First-principles data

With HISS, we obtain for an extra H atom placed interstitially in amorphous In-Ga-Sn-Zn oxide with In:Ga:Sn:Zn = 2:1:1:2 (remark: a learned potential made the glass; not checked against measurements; leaves out levels buried in the valence band; some of its traps are shallow in r2SCAN, and may ionise in a larger cell) a σ(εKS) of the filled defect level over sites, charge -1, OH group with two trapped electrons nearby of 0.62 eV.
Calculations on interstitial H in amorphous In-Ti oxide (In:Ti = 5:1) with DD-PBE0 (remark: a learned potential made the glass; not checked against measurements; leaves out levels buried in the valence band; some of its traps are shallow in r2SCAN, and may ionise in a larger cell) yield a σ(εKS) of the filled defect level over sites, charge -1, OH group with two trapped electrons nearby of 0.37 eV.
Calculations on a single H trapped at an O vacancy in amorphous In–Si–O with an In:Si cation ratio of 5:1 with DD-PBE0 (remark: a learned potential made the glass; not checked against measurements; leaves out levels buried in the valence band; some of its traps are shallow in r2SCAN, and may ionise in a larger cell) yield a site-to-site standard deviation of the filled Kohn-Sham defect level, q = -1 of 0.33 eV.
With DD-PBE0, we obtain for interstitial hydrogen in amorphous indium tin oxide (In:Sn = 9:1) (remark: a learned potential made the glass; not checked against measurements; leaves out levels buried in the valence band; some of its traps are shallow in r2SCAN, and may ionise in a larger cell) a σ(εKS) of the filled defect level over sites, charge -1, OH group with two trapped electrons nearby of 0.47 eV.
With DD-PBE0, we obtain for interstitial hydrogen in amorphous tin zinc oxide (Sn:Zn = 1:2) (remark: a learned potential made the glass; not checked against measurements; leaves out levels buried in the valence band; some of its traps are shallow in r2SCAN, and may ionise in a larger cell) a σ(εKS) of the filled defect level over sites, charge -1, OH group with two trapped electrons nearby of 0.39 eV.
Calculations on a single H trapped at an O vacancy in amorphous In–Mg–O with an In:Mg cation ratio of 5:1 with DD-PBE0 (remark: a learned potential made the glass; not checked against measurements; only 6 of 12 sites gave a value; leaves out levels buried in the valence band; some of its traps are shallow in r2SCAN, and may ionise in a larger cell) yield a site-to-site standard deviation of the filled Kohn-Sham defect level, q = -1 of 0.40 eV.
Calculations on a-In-Ga-Mg-O (In:Ga:Mg = 1:1:1) containing an H_i defect with HISS (remark: a learned potential made the glass; not checked against measurements; leaves out levels buried in the valence band; some of its traps are shallow in r2SCAN, and may ionise in a larger cell) yield a σ(εKS) of the filled defect level over sites, charge -1, OH group with two trapped electrons nearby of 0.55 eV.
With r2SCAN, we obtain for an O vacancy holding one H in amorphous SnO2 (remark: a learned potential made the glass; not checked against measurements; leaves out levels buried in the valence band; some of its traps are shallow in r2SCAN, and may ionise in a larger cell) a site-to-site standard deviation of the filled Kohn-Sham defect level, q = -1 of 0.36 eV.